Computed values

According to r2SCAN+rVV10, the (001) surface of monoclinic Ni₂Pt₄Fe₃ (No. 12) (slab thickness = 7.6 Å) has an electron work function of 4.30 eV. According to vdW-DF3-opt1, the (001) surface of monoclinic Y₃Ge₂Si₂ (No. 12) (slab thickness = 20.0 Å) has an electron work function of 3.23 eV. According to HSE06 hybrid DFT, a slab cut parallel to the (001) plane of Sn₂PdLa₈ (thickness: approx. 13 Å, indexing: ordered cell, substitution: Lu for outermost La) has an electron work function of 3.22 eV. At the r2SCAN meta-GGA level, the (101̄0) surface of trigonal Pt₇Rh₂ (No. 162) (slab thickness = 4.1 Å) shows an electron work function of 5.07 eV. According to DFT (PBEsol), the (010) surface of orthorhombic BiSc₅ (No. 65) (slab thickness = 7.0 Å) has an electron work function of 3.55 eV. At the r2SCAN+D3(BJ)-ATM level, the (112̄0) surface of hexagonal ZnV₄C₂S (No. 187) (slab thickness = 7.5 Å) shows an electron work function of 4.07 eV. According to r2SCAN meta-GGA, the (110) surface of tetragonal BeGeSb₂ (No. 122) (slab thickness = 6.2 Å) has an electron work function of 4.92 eV. According to DFT (PBEsol), a slab cut parallel to the (112̄0) plane of AlAu₆MgBa₂ (≈10-Å-thick layer, indices in the ordered crystal's lattice basis) has an electron work function of 4.04 eV. At the DFT (PBEsol) level, the (100) surface of tetragonal InSrBa₂ (No. 82) (slab thickness = 14.1 Å) shows an electron work function of 2.41 eV. At the optPBE-vdW level, the (100) surface of ZrCuGeAs (P4/nmm) (5.5 Å film) shows an electron work function of 4.70 eV. According to BLYP, the (010) surface of monoclinic PtIrGe₂ (No. 11) (slab thickness = 7.4 Å) has an electron work function of 4.41 eV. According to HISS, a slab cut parallel to the (0001) plane of In₃Ir₂ (thickness ≈ 11 Å, Ga substituted for the outermost In) has an electron work function of 4.91 eV. According to DFT (PBEsol), a slab cut parallel to the (110) plane of AuSc (ca. 14 Å thick) has an electron work function of 3.71 eV. According to r2SCAN meta-GGA, the (100) surface of tetragonal RuV₇ (No. 139) (slab thickness = 6.3 Å) has an electron work function of 4.83 eV. According to r2SCAN meta-GGA, the (010) surface of TiCoAl4 (Amm2) (5.9 Å film) has an electron work function of 4.29 eV. At the BEEF-vdW level, the (010) surface of monoclinic La₆NSe₃S₂ (No. 12) (slab thickness = 18.4 Å) shows an electron work function of 3.03 eV. At the vdW-DF level, the (112̄0) surface of rhombohedral Sr₂P (No. 166) (slab thickness = 8.9 Å) shows an electron work function of 1.82 eV. At the BEEF-vdW level, the (110) surface of AgSn4Se5 (I4/m) (13.0 Å film) shows an electron work function of 4.72 eV. At the DFT (PBEsol) level, the (110) surface of monoclinic VMn₂S₄ (No. 12) (slab thickness = 9.2 Å) (remark: doubtful) shows an electron work function of 5.01 eV. At the r2SCAN+D3(BJ) level, the (100) surface of orthorhombic W₃TiN₄ (No. 44) (slab thickness = 5.7 Å) shows an electron work function of 4.54 eV. According to OFR2, the (110) surface of orthorhombic GaRu₂V₂ (No. 63) (slab thickness = 5.9 Å) has an electron work function of 3.85 eV. According to DFT (PBEsol), the (001) surface of tetragonal CuAgSb (No. 129) (slab thickness = 12.6 Å) has an electron work function of 4.53 eV. According to MVS, the (110) surface of tetragonal La₂MgCa (No. 123) (slab thickness = 11.3 Å) has an electron work function of 2.95 eV. According to WC, the (100) surface of tetragonal Rh₄WMg₃ (No. 139) (slab thickness = 6.5 Å) has an electron work function of 4.15 eV. According to r2SCAN meta-GGA, the (010) surface of Ta5W (Cmmm) (13.8 Å film) has an electron work function of 4.86 eV. According to DFT (PBEsol), the (110) surface of half-Heusler GaLiSi (slab thickness = 22.6 Å) (remark: doubtful) has an electron work function of 4.11 eV. According to r2SCAN meta-GGA, the (101̄1) surface of rhombohedral TaSc₆O₁₂ (No. 148) (slab thickness = 11.8 Å) has an electron work function of 6.85 eV. According to r2SCAN meta-GGA, the (110) surface of monoclinic Bi₂In₃Sr₂ (No. 12) (slab thickness = 9.5 Å) has an electron work function of 3.24 eV. According to DFT (PBEsol), the (101̄1) surface of rhombohedral GeSb₂Se₂Te₂ (No. 166) (slab thickness = 7.1 Å) has an electron work function of 4.55 eV. According to DFT (PBEsol), the (001) surface of orthorhombic In₂NiY (No. 63) (slab thickness = 14.5 Å) has an electron work function of 4.11 eV. According to MS1, the (110) surface of TiRuPtAl (P4mm) (11.1 Å film) has an electron work function of 4.55 eV. At the v2-sregTM level, the (0001) surface of rhombohedral Ni₃Se₂ (slab thickness = 14.2 Å) shows an electron work function of 5.27 eV.